Simulation summary

With r²SCAN, we obtain for Ba3Cu2O5 [Cm] a theoretical smallest direct gap of 1.11 eV.